Task: estimate the RPBE on r2SCAN geometries result for Sb on Mo's site in amorphous MoN (mean over sites) (remark: not checked against measurements; a learned potential made the glass; some hops differ from the host atom's; only 1 site gave a value; sites were chosen for an easy hop of the host's atom).
Answer: E$_{bind}$ to an adjacent Mo vacancy (> 0 for attraction) 1.36 eV and activation energy offset from molybdenum self-diffusion by vacancy hopping (migration energy difference minus vacancy binding energy) -2.19 eV